Task: estimate the rev-vdW-DF2 on r2SCAN+rVV10 geometries result for one H2 molecule in organosilicate glass (SiCOH) with 25% of the bridging O atoms replaced by CH2 (Si32C16O48H32 supercell) (most stable site in a single supercell, center 2.77 Å from the nearest unperturbed host atom, shortest guest–host distance d(H–H) = 2.72 Å) (remark: not checked against measurements; the glass is a bond-switching model).
Answer: solution energy (from the free gas, negative if bound) -0.14 eV

Task: estimate the PBEsol on r2SCAN geometries result for Ge_Ru in AlRu (Pm-3m) (rich limits from the elemental reference phases or the onset of spontaneous vacancy formation, neglecting secondary compound phases) (remark: not checked against measurements).
Answer: solution energy (Ru-rich, Ge from bulk Ge) 0.81 eV and solution energy (Al-rich, Ge from bulk Ge) -0.45 eV

Task: estimate the r2SCAN+rVV10 on r2SCAN geometries result for amorphous Ga2O3 with one added Ru atom (total charge +4, EF halfway between the band edges, sample mean over cells with the metal at each cell's lowest-energy site) (remark: not checked against measurements; a learned potential made the glass).
Answer: solution energy (against bulk Ru) 0.63 eV and solution energy (against a free Ru atom) -6.04 eV

Q: What does RPBE on r2SCAN geometries give for amorphous TaC with one added Na atom (starting positions at the largest voids, after relaxation, mean over sites) (remark: not checked against measurements; a learned potential made the glass; the glass settled further at some sites)?
A: The solution energy (against bulk Na) is 0.91 eV.

Task: estimate the r²SCAN result for interstitial N in Cu (Fm-3m) (most stable site, N next to 6 Cu, N taken from NH3 with release of H2) (remark: this method missed its lab check on heats of solution).
Answer: solution energy (without zero-point energy) 2.96 eV and solution energy (with zero-point energy) 2.54 eV

Task: estimate the PBE0-D3(BJ) on r2SCAN+rVV10 geometries result for one CO2 molecule in glassy phosphosilicate network of composition Si32P4O74 with 0.125 P atoms per Si (lowest-energy solute site in one amorphous cell, centred 2.7 Å from the nearest atom of the solute-free host, minimum solute–host separation r(C–O) = 2.86 Å) (remark: not checked against measurements; the glass is a bond-switching model; bonds of the glass change).
Answer: solution energy (from the free gas, negative if bound) -0.31 eV

Q: What does DD-PBE0 on r2SCAN geometries give for an extra In atom in hydrogenated amorphous silicon carbide (SiC:H) with 42% H (net charge 0, mean of per-cell minimum-energy sites) (remark: not checked against measurements; the glass is a bond-switching model)?
A: The solution energy (against a free In atom) is -0.05 eV.

Task: estimate the r2SCAN+rVV10 on r2SCAN geometries result for an extra Ag atom in hydrogenated amorphous silicon, with 10% H (charge 0, mean over cells' lowest sites) (remark: not checked against measurements; a learned potential made the glass; charge or spin leaves the guest in some cells; the glass settled further in some cells).
Answer: solution energy (against bulk Ag) 0.48 eV and solution energy (against a free Ag atom) -2.69 eV

Q: What does RPBE on rescaled r2SCAN geometries give for chlorine trapped by the aluminum vacancy in AlSc (Pm-3m) (Cl coordinated by 1 Al and 4 Sc, vacancy formation energy included, Cl referenced to Cl2 gas and removed Al to elemental Al) (remark: not checked against measurements)?
A: The solution energy (without zero-point energy) is 0.52 eV and the solution energy (with zero-point energy from r2SCAN) is 0.55 eV.

Q: What does PBEsol on r2SCAN geometries give for Ag_i in AlTiN2 (I41/amd) (chemically ordered alloy) (remark: not checked against measurements)?
A: The solution energy (against bulk Ag) is 11.56 eV.

Q: What does HSE06 on r2SCAN geometries give for amorphous In2O3 with one added Ru atom (net charge 0, mean of per-cell minimum-energy sites) (remark: not checked against measurements; a learned potential made the glass; charge or spin leaves the guest in some cells; an electronic state is unsure)?
A: The solution energy (against a free Ru atom) is -4.57 eV.

Q: What does PBEsol on r2SCAN geometries give for amorphous WO3 with one added Li atom (total charge +1, EF halfway between the band edges, sample mean over cells with the metal at each cell's lowest-energy site) (remark: not checked against measurements; a learned potential made the glass; the glass settled further in some cells)?
A: The solution energy (against bulk Li) is -4.36 eV and the solution energy (against a free Li atom) is -6.04 eV.

Q: What does optB86b-vdW on r2SCAN geometries give for Sn on Ni's site in NiSi (Pnma) (remark: not checked against measurements)?
A: The solution energy (against bulk Sn and bulk Ni) is 4.32 eV.

Task: estimate the rev-vdW-DF2 on r2SCAN+rVV10 geometries result for one NH3 molecule in a-SiC:H with 42 at.% H (modeled as Si40C44H60) (most stable site in a single supercell, center 2.8 Å from the nearest unperturbed host atom, shortest guest–host distance d(H–H) = 2.36 Å) (remark: not checked against measurements; the glass is a bond-switching model).
Answer: solution energy (from the free gas, negative if bound) -0.50 eV

Task: estimate the optB86b-vdW on r2SCAN geometries result for Cu_W in WC (P-6m2) (rich limits from the elemental reference phases or the onset of spontaneous vacancy formation, neglecting secondary compound phases) (remark: not checked against measurements).
Answer: solution energy (W-rich, Cu from bulk Cu) 4.60 eV and solution energy (C-rich, Cu from bulk Cu) 4.10 eV

Task: estimate the optB86b-vdW on r2SCAN geometries result for interstitial Cu in WN (Pm-3m) (remark: not checked against measurements).
Answer: solution energy (against bulk Cu) 2.41 eV

Task: estimate the r2SCAN on r2SCAN+rVV10 geometries result for one Kr atom in borophosphosilicate glass with a 3:2:14 molar ratio of boron to phosphorus to silicon (model composition Si28B6P4O75) (lowest-energy solute site in one amorphous cell, centred 3.09 Å from the nearest atom of the solute-free host, minimum solute–host separation r(Kr–O) = 3.23 Å) (remark: not checked against measurements; the glass is a bond-switching model).
Answer: solution energy (from the free gas, negative if bound) 0.02 eV

Q: What does r²SCAN give for an extra Ru atom in amorphous W39Si23N38 (relaxed from the largest voids, mean over sites) (remark: not checked against measurements; a learned potential made the glass; the glass settled further at some sites)?
A: The solution energy (against bulk Ru) is 0.35 eV.

Task: estimate the optB86b-vdW on r2SCAN geometries result for Co_Nb in Nb4N3 (I4/mmm) (energetically preferred site among the inequivalent ones) (remark: not checked against measurements).
Answer: solution energy (against bulk Co and bulk Nb) 2.62 eV

Q: What does PBEsol on r2SCAN geometries give for amorphous Ta2N with one added K atom (starting positions at the largest voids, after relaxation, mean over sites) (remark: not checked against measurements; a learned potential made the glass)?
A: The solution energy (against bulk K) is 3.27 eV.

Q: What does RPBE on rescaled r2SCAN geometries give for fluorine trapped by the nickel vacancy in AlNi (Pm-3m) (F neighboring 2 Al, incl. Ni vacancy formation, μ_F from HF with H2 as product, μ_Ni from pure Ni) (remark: not checked against measurements)?
A: The solution energy (without zero-point energy) is 2.22 eV and the solution energy (with zero-point energy from r2SCAN) is 2.15 eV.

Q: What does r2SCAN+rVV10 give for one H2 molecule in Al2O3 in non-crystalline form (lowest-energy solute site in one amorphous cell, centred 2.5 Å from the nearest atom of the solute-free host, minimum solute–host separation r(H–O) = 2.28 Å) (remark: not checked against measurements; a learned potential made the glass)?
A: The solution energy (from the free gas, negative if bound) is 0.17 eV and the zero-point correction to the solution energy is 0.13 eV.

Q: What does PBEsol on r2SCAN geometries give for interstitially incorporated La in H-containing amorphous SiBCN (8% H) (total charge +1, EF halfway between the band edges, sample mean over cells with the metal at each cell's lowest-energy site) (remark: not checked against measurements; the glass is a bond-switching model; the guest binds to a flaw of the glass in some cells; the glass settled further in some cells; this method may prefer other sites)?
A: The solution energy (against bulk La) is -3.18 eV and the solution energy (against a free La atom) is -7.92 eV.

Task: estimate the r²SCAN result for an extra Rh atom in amorphous Cu50Ta50 (relaxed from the largest voids, mean over sites) (remark: not checked against measurements; a learned potential made the glass).
Answer: solution energy (against bulk Rh) -0.45 eV and solution energy at the easiest hop's saddle (against bulk Rh) 0.79 eV

Task: estimate the r²SCAN result for B_i in TaC (Fm-3m) (B in its ground-state site, adjacent to 3 C and 1 Ta, alpha-rhombohedral boron as the reference state) (remark: not checked against measurements).
Answer: solution energy (without zero-point energy) 3.98 eV

Task: estimate the PBE0-D3(BJ) on r2SCAN+rVV10 geometries result for one HF molecule in densified amorphous SiO2 network (lowest-energy solute site in one amorphous cell, centred 2.47 Å from the nearest atom of the solute-free host, minimum solute–host separation r(H–O) = 1.57 Å) (remark: not checked against measurements; the glass is a bond-switching model).
Answer: solution energy (from the free gas, negative if bound) -0.30 eV

Task: estimate the RPBE on r2SCAN geometries result for amorphous TaB2 with one added Ag atom (starting positions at the largest voids, after relaxation, mean over sites) (remark: not checked against measurements; a learned potential made the glass).
Answer: solution energy (against bulk Ag) 2.80 eV

Task: estimate the r2SCAN+rVV10 on r2SCAN geometries result for an extra Ga atom in fluorosilicate glass (SiOF) with 7% F (charge +3, Fermi level at mid-gap, mean over cells' lowest sites) (remark: not checked against measurements; the glass is a bond-switching model).
Answer: solution energy (against bulk Ga) 7.36 eV and solution energy (against a free Ga atom) 4.33 eV

Q: What does r²SCAN give for La dissolved interstitially in amorphous silicon nitride SiN:H with 20% H (net charge 0, mean of per-cell minimum-energy sites) (remark: not checked against measurements; the glass is a bond-switching model; charge or spin leaves the guest in some cells; the guest binds to a flaw of the glass in some cells)?
A: The solution energy (against bulk La) is -2.22 eV and the solution energy (against a free La atom) is -6.15 eV.

Q: What does r2SCAN+rVV10 on rescaled r2SCAN geometries give for F trapped at a vacancy of Pd in Pd2Si (P-62m) (the lowest of the inequivalent Pd sites, F next to 1 Si, including the vacancy's formation, F taken from HF with release of H2, removed Pd referred to the pure element) (remark: not checked against measurements)?
A: The solution energy (without zero-point energy) is 2.28 eV and the solution energy (with zero-point energy from r2SCAN) is 2.21 eV.

Q: What does r²SCAN give for C_i in AlOs (Pm-3m) (lowest-energy site, C coordinated by 2 Al and 4 Os, C referenced to diamond) (remark: not checked against measurements)?
A: The solution energy (without zero-point energy) is 1.57 eV.

Task: estimate the r²SCAN result for amorphous Ta4N5 with one added Ta atom (starting positions at the largest voids, after relaxation, mean over sites) (remark: not checked against measurements; a learned potential made the glass; the glass settled further at some sites).
Answer: solution energy (against bulk Ta) 0.16 eV